Simulation summary

We ran r2SCAN meta-GGA on an O atom (bonded to 1 In and 3 Zn; 2.98 Å from the defect) at an O vacancy (charge +2; the missing O was bonded to 1 In and 3 Zn; nearest metals Zn at 2.1 Å, Zn at 2.1 Å, In at 2.5 Å, Zn at 2.8 Å and In at 3.3 Å) in amorphous In-Zn oxide (In:Zn = 1:3) (remark: such values missed their lab check; a learned potential made the glass) and found that its ¹⁷O QCC (C_Q) is -2.10 MHz and its EFG tensor asymmetry is 0.52.
When interstitial silicon diffusion in IrO₂ in #136 is calculated with r2SCAN meta-GGA, the Bader charge on Si at the saddle point is 3.25 e, the magnetic moment of Si at the transition state is 0 Bohr magnetons, the defect relaxation volume in the saddle-point configuration is 13.0 Å^3 and the shortest Si-O interatomic distance at the saddle point is 1.69 Å.
When InAlP2 (P-4m2) with Si on 6.25% of the Al sites (6.8×10²⁰ cm⁻³) (ordered alloy, periodic array of neutral dopants, at the undoped r2SCAN lattice, no spin-orbit coupling) is calculated with TASK on r2SCAN geometries (remark: the same calculation in HSE06 missed its lab check), the conductivity effective mass along c (pristine host, rigid-band model, same electron density) is 0.373 m0 and the m_opt,⊥c (undoped host, RBA, matched electron concentration) is 0.539 m0.
When an O atom (bonded to 1 In and 2 Zn; 3.04 Å from the defect) at interstitial H (charge +1; as a hydroxyl; nearest metals Ga at 2.5 Å, In at 2.6 Å, In at 2.7 Å, Ga at 2.9 Å and Zn at 3.0 Å) in non-crystalline In–Ga–Zn oxide with [In]:[Ga]:[Zn] = 1:1:2 is calculated with r2SCAN meta-GGA (remark: such values missed their lab check; a learned potential made the glass), the ¹⁷O QCC (C_Q) is 5.08 MHz and the EFG tensor asymmetry is 0.40.
We ran LAK on r2SCAN geometries on an O atom (bonded to 2 In and 2 Zn; 3.13 Å from the defect) at an O vacancy holding one H (charge +1; as H on metal; the missing O was bonded to 4 In; nearest metals In at 2.1 Å, In at 2.2 Å, In at 2.4 Å, In at 2.8 Å and Zn at 3.7 Å) in amorphous In-Zn-O with In:Zn = 2:1 (remark: such values missed their lab check; a learned potential made the glass; the structure isn't a minimum in HSE06; the sign means little, as η is near 1) and found that its ¹⁷O QCC (C_Q) is 1.89 MHz.
When Ruddlesden-Popper Sr4Ti3O10 with 4 Pb for Sr in 2 formula units (lowest arrangement found, stress-free, space group P1, the ideal Ruddlesden-Popper cell's axes a ≤ b) is calculated with PBEsol on r2SCAN+rVV10 geometries (remark: not checked against measurements; its symmetry isn't settled), the average BEC of Pb along a is 3.76 e, the ⟨Z*bb⟩ of Pb is 2.97 e, the average Born effective charge of Pb along the c axis is 3.26 e, the average BEC of Sr along a is 2.58 e, the ⟨Z*bb⟩ of Sr is 2.59 e and the average Born effective charge of Sr along the c axis is 2.81 e.
We ran r2SCAN meta-GGA on a free-standing 2.95 nm thick (001) film of NbAs in I41md (20 atomic layers, unlike faces with the top one Nb-terminated, with 8.3 H atoms/nm² adsorbed in an ordered layer on the top face) (remark: magnetic here, unlike the bulk, perhaps spuriously; its moments are unsure; functionals differ widely on its moments; not relaxed again in its lowest spin state; another spin state competes) and found that its highest atom-resolved magnetic moment is 0.43 Bohr magnetons, its lowest signed atom-resolved magnetic moment (positive along the largest moment) is -0.02 Bohr magnetons and its sum of local magnetic moments per 21-atom cell is 0.50 Bohr magnetons.
When a hydrogen–titanium defect pair (Hᵢ–Ti_Hf) in HfO₂ in #29 (charge +2, spin 1/2, about C1 symmetry, nucleus: Hf with 7 O at 2.11 to 2.22 Å, 2.16 Å from the atom with the most spin) is calculated with DD-PBE0 on HSE06 geometries (remark: the electron may be partly the host's own), the Voronoi spin population of the atom is -0.006 electrons.
We ran r2SCAN with a full core hole on an O atom (neighbours In at 2.12 Å (which has 6 O), In at 2.15 Å (3 O), In at 2.19 Å (6 O); 3.67 Å from the defect) at an O vacancy (charge 0; the missing O was bonded to 4 In; nearest metals In at 1.8 Å, In at 2.1 Å, In at 2.3 Å, In at 2.7 Å and Ga at 3.7 Å) in amorphous In-Ga-O with In:Ga = 2:1 (remark: such values missed their lab check; a learned potential made the glass) and found that its O K-edge XANES onset shift (same atom, with defect minus without) is 0.06 eV and its shift of the intensity-weighted mean energy of the O K-edge absorption vs. the same atom with the defect absent is -0.06 eV.
We ran rev-vdW-DF2 on the reaction acac* + O* → CH3C(O)CHC(CH2)O* + OH* on Ir(100) (acac: acetylacetonate) and found that its carbon-hydrogen distance in the activated complex (bond being broken) is 1.40 Å, its H-O bond length in the transition state (forming bond) is 1.20 Å, its imaginary frequency of the transition state (magnitude, rigid slab) is 1154 cm^-1, its net Bader charge of the adsorbate at the transition state is -1.26 e and its ZPE(TS) − ZPE(reactant state) is -0.12 eV.
When an O atom (bonded to 1 In and 2 Ga; 3.52 Å from the defect) at interstitial H (charge -1; as H on metal; nearest metals Zn at 1.7 Å, In at 2.0 Å, Ga at 3.0 Å, In at 3.3 Å and Zn at 3.4 Å) in non-crystalline In–Ga–Zn oxide with [In]:[Ga]:[Zn] = 3:2:1 is calculated with r2SCAN meta-GGA (remark: not checked against measurements; a learned potential made the glass; usually not the lowest form at this charge; includes a lasting rearrangement of the glass; without the cell's charged background, about 0.2 eV higher per unit of positive charge; with the core hole its sign may differ), the initial-state ΔBE(O 1s) vs. the O mean in the defect-free film is -0.12 eV and the initial-state oxygen 1s core-electron binding energy minus that of the same atom without the defect is -0.19 eV.
When a near-interface Ge dangling bond with two Si and one Ge back-bonds at SiO₂ on strain-relaxed Si₀.₂₅Ge₀.₇₅(001) (1.4 Å into the Si0.25Ge0.75 from interface 1, total charge 0, reaction: Ge• + HCl → Ge-Cl + H) is calculated with HISS (remark: one path at one site in one model; the released atom ends up bonded, not free; not checked against measurements), the IS energy referenced to the separated reactants, neutral dangling bond and gas-phase HCl is 0.71 eV, the transition-state energy relative to the isolated neutral dangling bond and gas-phase HCl is 1.82 eV and the EFS − E(DB⁰) − E(HCl, gas) is 0.59 eV.
We ran r2SCAN ΔSCF on a Ga atom (with a share of the trapped electrons; neighbours O at 1.87, 1.87 and 1.92 Å; nearest metal Ga at 2.33 Å; 2.49 Å from the defect) at interstitial H (charge -1; as a hydroxyl; nearest metals Ga at 2.5 Å, Ga at 2.5 Å, Ga at 2.8 Å, Ga at 2.9 Å and Ga at 3.1 Å) in glassy Ga₂O₃ (remark: not checked against measurements; a learned potential made the glass; metals trap two of the electrons; without the cell's charged background, about 0.2 eV higher per unit of positive charge) and found that its Ga 2p BE shift vs. mean Ga BE of the defect-free film is -0.62 eV.
We ran G0W0@ωB97X-D3(BJ)//ωB97X-D3(BJ) on gaseous ZrCl2(OiPr) (name: dichloro(isopropoxo)zirconium) (remark: not checked against measurements) and found that its binding energy of occupied level 19 counted down from the HOMO, degenerate levels counted once is 37.1 eV and its binding energy of occupied level 20 counted down from the HOMO, degenerate levels counted once is 37.9 eV.
When randomly placed Nb atoms on Al sites in Al in Fm-3m (2.9 per 100 lattice sites, atoms at rest, averaged over directions) is calculated with LDA + Kubo-Greenwood on PBEsol geometries, the residual resistivity ρ0 is 18.4 μΩ-cm and the concentration-normalised residual resistivity of the defects is 6.4 μΩ cm per % of sites.
We ran harmonic transition-state theory on RPBE//rev-vdW-DF2 on the reaction WOF4* → WF4* + O* on Si-terminated tetragonal WSi2(112) precovered with 6.4 Cl per nm² (1.24 nm² cell) (remark: the surface itself rearranges; the layer has a lower arrangement that the search missed; the saddle has no imaginary mode on a rigid slab; may include a further rebuilding of the surface; may be too fast, as any rise to the separated fragments isn't counted; the reactant is unbound in this method, so this means little) and found that its decadic logarithm of the forward rate coefficient in s⁻¹ at 200 °C is -19.9, its decadic logarithm of the forward rate coefficient in s⁻¹ at 300 °C is -14.5 and its decadic logarithm of the forward rate coefficient in s⁻¹ at 400 °C is -10.6.
When the 3C polytype of SiC (F-43m) in which zinc substitutes for 1.56% of the carbon atoms (7.6×10²⁰ dopants per cm³) (periodic dopants in the neutral charge state, lattice vectors of the r2SCAN-relaxed undoped host, spin-orbit effects omitted) is calculated with r2SCAN meta-GGA (remark: not checked against measurements), the theoretical Zn p in-gap level position (minority spin, mean) relative to the valence band maximum is 1.80 eV, the theoretical minority-spin Zn p gap-level bottom above the VBM is 1.55 eV, the theoretical minority-spin Zn p gap-level top, E − E_VBM is 2.07 eV, the occupancy of the minority-spin Zn p-like gap state is 52 % and the Zn character of the minority-spin Zn p level in the band gap is 28 %.
When an O atom (bonded to 3 In; to 3 In and 1 Zn without the defect; 2.70 Å from the defect) at interstitial H (charge -1; as H on metal; nearest metals Zn at 1.6 Å, In at 2.4 Å, Ga at 2.9 Å, In at 3.0 Å and In at 3.0 Å) in non-crystalline In–Ga–Zn oxide with [In]:[Ga]:[Zn] = 4:1:1 is calculated with LAK on r2SCAN geometries (remark: such values missed their lab check; a learned potential made the glass; usually not the lowest form at this charge), the ¹⁷O QCC (C_Q) is 3.35 MHz.
When the aqueous cleavage of the Ga-As bond of Ga(OH)2(H2O)-AsH2 (a cluster model of GaAs) by HF (2 further explicit waters, etchant at 1 mol/L, a path on which the metal first binds the new group) is calculated with ωB97M-V/SMD//B3LYP-D4 (remark: this method missed its lab check; includes the metal's uptake of water; the metal may hold too few waters), the reactant complex (RC) electronic energy relative to infinitely separated reactants is -64.9 kJ mol⁻¹, the electronic energy of the first transition state relative to the separated reactants (Ga-F forms, Ga-O breaks and 2 H transfers) is -28.9 kJ/mol, the ΔE_elec of Int1 (incoming non-aqua ligand coordinated to the metal, bond not yet cleaved) relative to infinitely separated reactants is -90.2 kJ mol⁻¹, the Eel(TS2, 3 H transfers) − Eel(separated reactants) is -2.6 kJ mol⁻¹, the ΔE_elec (separated reactants → Int2, bond intact, new metal-bound group other than H2O) is -56.2 kJ mol⁻¹ and the ΔE(TS3, Ga–As cleavage) relative to isolated reactants is -58.5 kJ mol⁻¹.
We ran rev-vdW-DF2//r2SCAN+rVV10 on GeH₄ on Si₀.₅Ge₀.₅(100) with mixed Si–Ge dimers, OH on the Si end and H on the Ge end, on alternate sides of the row (associative (non-dissociative) adsorption at 0.82 nm⁻²) (remark: not checked against measurements; one random arrangement of the alloy) and found that its binding energy to the surface (negative if bound) is -0.24 eV.
We ran r2SCAN meta-GGA on an O atom (bonded to 3 Ga; 2.72 Å from the defect) at an O vacancy (charge 0; the missing O was bonded to 4 Ga; nearest metals Ga at 1.9 Å, Ga at 1.9 Å, Ga at 2.4 Å, Ga at 2.8 Å and Ga at 3.1 Å) in amorphous In-Ga-O with In:Ga = 1:5 (remark: not checked against measurements; a learned potential made the glass; includes a lasting rearrangement of the glass; with the core hole its sign may differ) and found that its initial-state ΔBE(O 1s) vs. the O mean in the defect-free film is 0.35 eV and its initial-state oxygen 1s core-electron binding energy minus that of the same atom without the defect is 0.17 eV.
We ran optB88-vdW//rev-vdW-DF2 on N₂H₄* → 2 NH₂* on CO-precovered Mo(110) (12.5 CO/nm²) (1.12 nm² of surface per periodic cell) (remark: the same calculation in rev-vdW-DF2 missed its lab check on clean surfaces' barriers; any barrier to entering the layer is left out) and found that its apparent activation energy relative to the gas-phase reactant is -0.28 eV.
When an O atom (bonded to 1 In and 2 Ga; 3.18 Å from the defect) at interstitial H (charge -1; as a hydroxyl; nearest metals Ga at 2.3 Å, Zn at 2.6 Å, Ga at 2.6 Å, In at 2.8 Å and Zn at 2.9 Å) in non-crystalline In–Ga–Zn oxide with [In]:[Ga]:[Zn] = 1:4:1 is calculated with r2SCAN meta-GGA (remark: such values missed their lab check; a learned potential made the glass; metals trap two of the electrons, and in HSE06 such forms are almost never as stable as charge +1; includes a lasting rearrangement of the glass), the ¹⁷O QCC (C_Q) is 4.93 MHz and the EFG tensor asymmetry is 0.32.
When an O atom (neighbours Ga at 1.87 Å (which has 6 O), In at 2.08 Å (6 O), In at 2.12 Å (5 O); 3.84 Å from the defect) at an O vacancy (charge +2; the missing O was bonded to 2 In and 2 Zn; nearest metals In at 1.8 Å, Zn at 2.0 Å, Zn at 2.3 Å, In at 3.0 Å and Ga at 3.3 Å) in amorphous In-Ga-Zn oxide (In:Ga:Zn = 2:3:1) is calculated with r2SCAN meta-GGA (remark: such values missed their lab check; a learned potential made the glass), the ¹⁷O QCC (C_Q) is 4.59 MHz and the EFG tensor asymmetry is 0.78.
When a carbon–boron defect pair (C_N–B_N) in hexagonal BN (at the measured lattice, charge -1, atom: B with 3 B at 1.57 to 1.60 Å, part of the defect) is calculated with r2SCAN ΔSCF (remark: such values missed their lab check, which had only other elements), the B 1s core-level binding energy shift from the defect-free crystal is -5.56 eV, the initial-state contribution to the B 1s core-level shift relative to the perfect crystal is -4.52 eV and the final-state relaxation contribution to the B 1s BE shift from the perfect-lattice value is -1.04 eV.
We ran HSE06 ΔSCF on r2SCAN geometries on S on As's site next to Sn on Ga's site in zinc-blende GaAs in F-43m (charge 0, atom: S with 3 Ga at 2.36 to 2.37 Å, part of the defect) (remark: such values missed their lab check, which had only other elements; one k-point can split like atoms by about 0.3 eV) and found that its ΔEB(S 2p) relative to S_As (q = +1) is -1.24 eV.
When gaseous ZrCl4(OH2) (name: aquatetrachlorozirconium) is calculated with G0W0@ωB97X-D3(BJ)//ωB97X-D3(BJ) (remark: not checked against measurements), the binding energy of occupied level 7 counted down from the HOMO, degenerate levels counted once is 13.1 eV, the binding energy of occupied level 8 counted down from the HOMO, degenerate levels counted once is 13.4 eV, the binding energy of occupied level 9 counted down from the HOMO, degenerate levels counted once is 15.1 eV, the binding energy of occupied level 10 counted down from the HOMO, degenerate levels counted once is 17.4 eV, the binding energy of occupied level 11 counted down from the HOMO, degenerate levels counted once is 21.1 eV and the binding energy of occupied level 12 counted down from the HOMO, degenerate levels counted once is 24.4 eV.
We ran r2SCAN meta-GGA on an O atom (bonded to 1 In and 2 Ga; 3.14 Å from the defect) at an O vacancy holding one H (charge -1; as H on metal; the missing O was bonded to 3 Ga; nearest metals Ga at 1.9 Å, Ga at 2.2 Å, Ga at 2.5 Å, Ga at 2.5 Å and Ga at 2.9 Å) in amorphous In-Ga-O with In:Ga = 1:2 (remark: not checked against measurements; a learned potential made the glass; metals trap two of the electrons, and in HSE06 such forms are almost never as stable as charge +1; includes a lasting rearrangement of the glass; without the cell's charged background, about 0.2 eV higher per unit of positive charge; with the core hole its sign may differ) and found that its initial-state ΔBE(O 1s) vs. the O mean in the defect-free film is -0.67 eV and its initial-state oxygen 1s core-electron binding energy minus that of the same atom without the defect is 0.16 eV.
We ran DD-r2SCAN on an interstitial nitrogen atom in monoclinic ZrO₂ (total magnetization (μB): 0 for q = -1, 1 for q = -2) (remark: one charge is never the lowest (negative U)) and found that its charge-state transition level (2−/−) referenced to the VBM is 4.80 eV and its charge-state transition level (2−/−) under the CBM is 1.21 eV.
We ran LAK on r2SCAN geometries on an O atom (bonded to 1 In and 2 Ga; 3.34 Å from the defect) at an O vacancy (charge +2; the missing O was bonded to 1 In, 1 Ga and 1 Zn; nearest metals Zn at 2.5 Å, In at 2.8 Å, Ga at 2.9 Å, Ga at 3.2 Å and Zn at 3.3 Å) in non-crystalline In–Ga–Zn oxide with [In]:[Ga]:[Zn] = 1:2:1 (remark: such values missed their lab check; a learned potential made the glass) and found that its ¹⁷O QCC (C_Q) is 4.86 MHz.
We ran DFT (PBEsol) on Pd at the coincidence interface of Ru(0001) with Ti-terminated TiN(111) (one solute atom per 1.01 nm², matched at 16:13 surface cells, rotated by 13.9°, TiN strained by 0.3% and 0.3%) (remark: not checked against measurements; an idealized interface, with no sites tried inside the TiN) and found that its lowest segregation energy, referenced to a substitutional site in bulk Ru (negative values favour segregation) is -0.61 eV.
When the reaction H2* → 2 H* on Al-terminated Al3Ti(110) precovered with 21.4 H per nm² (1.4 nm² of surface per periodic cell) is calculated with optB88-vdW//rev-vdW-DF2 (remark: the same calculation in rev-vdW-DF2 missed its lab check on clean surfaces' barriers; the barrier may be too high, as the path starts above the reactants' lowest state; the layer rearranges into a higher form than its reference, and a lower one may exist; DFT didn't follow the whole path; the clean surface's value is doubtful; it binds differently on the clean surface), the transition-state destabilisation relative to the clean surface, both energies referenced to the gas (positive = less stable) is 1.13 eV.